Formula; Symmetry; System; Theory; Remark; CBM depth below vacuum [eV]; lab value
MgCdZn₂O₄; Amm2; (010) facet, 7.9 Å film; PBEsol; -; 5.57; -
chalcopyrite CuInSe2; I-42d; (110) surface, 4.1 Å film; PBEsol; -; 4.03; CuInSe2 (chalcopyrite, I-42d): electron affinity = 4.58 eV (300 K)
GaB₂N₂As; Cm; (010) facet, 9.1 Å film; PBE; doubtful: the cells may differ in a second way, such as a distortion that only some of them made, so their differences needn't come from the stated change; 3.87; -
silica (SiO₂); Cc; (010) facet, 4.4 Å film; HSE06@PBE; -; 2.27; SiO2 (amorphous): electron affinity = 0.9 eV (300 K, approximate)
AlB₃P₂As₂; R3m; (11-20) facet, 8.5 Å film; PBEsol; -; 4.80; -
In₂Ga₂As₃Sb; R3m; (11-20) facet, 4.2 Å film; PBEsol; -; 3.74; -
phenacite-type germanium nitride; -; (0001) facet, 6.2 Å film; PBE0@PBE; -; 4.28; -
bismuth oxyselenide (Bi₂O₂Se); I4/mmm; (100) facet, 3.9 Å film; LDA; -; 3.68; -
anatase hafnium oxide; -; (100) facet, 6.0 Å film; PBE; -; 2.46; HfO2 (phase not stated): electron affinity = 2.5 eV
YSc₂N₃; Cmcm; (001) facet, 11.7 Å film; PBEsol; -; 3.28; -
CdSnS2; R3m; sheet, 3 layers; rev-vdW-DF2; doubtful; 6.06; -
cadmium selenide (CdSe); -; slab model of the (110) surface, about 13 Å thick, with S for the outermost Se; HSE06@PBE; -; 4.53; -
3R-MoS2; R3m; sheet, 1 layer; r²SCAN; -; 4.20; MoS2 (P63/mmc): electron affinity = 4 eV
GaS; P63mc; sheet, 3 layers; PBE+D3(BJ); -; 3.93; -
CdSnO3; C2/m; (100) surface, 11.6 Å film; PBE; -; 6.08; -
zirconium titanate (ZrTiO₄); C2/m; (100) facet, 5.1 Å film; PBEsol; -; 3.74; -
α-antimony telluride; -; 2D sheet, 2 layers; LDA; -; 4.62; -
Sn₂SeSO₈; -; 2D sheet; PBE0@PBE; doubtful; 3.21; -
Ga₂TeS; -; 2D sheet; HSE06@PBE; -; 3.83; -
SnSiGe₂; R3m; (11-20) facet, 6.2 Å film, hydrogen-capped; PBE+D3(BJ); -; 3.21; -
In2GaAl3P3As3; Cm; (010) surface, 18.2 Å film; r2SCAN+D3(BJ); -; 4.04; -
CdMnBr₂Cl₂; -; 2D sheet; PBE; -; 4.24; -
Si3N4; -; (0001) film, about 7 Å thick, with P for the outermost N; LDA; -; 4.70; -
PbSe; -; (001) film, about 9 Å thick, with Mg for the outermost Pb; PBEsol; -; 4.82; -
anatase-type zirconia; -; (001) facet, 8.0 Å film; PBE; -; 2.62; ZrO2 (phase not stated): electron affinity = 2.07 eV
Mo₃WSe₈; -; 2D sheet; LDA; -; 3.99; -
MoSeTe; P-3m1; 2D sheet, 1 layer; LDA; doubtful; 3.63; -
Ga₅P₂As₃; R3m; (11-20) facet, 5.9 Å film; PBEsol; -; 4.95; -
lithium telluride (Li₂Te); -; slab model of the (111) surface, about 11 Å thick; HSE03; -; 1.61; -
ScAlN2; R-3m; (10-10) surface, 4.4 Å film; PBE; -; 3.30; -
InAlSb₂; R3m; (11-20) facet, 9.0 Å film; LDA; -; 4.21; -
CaMgH₄; P2₁/m; (001) facet, 12.0 Å film; PBE; -; 2.16; -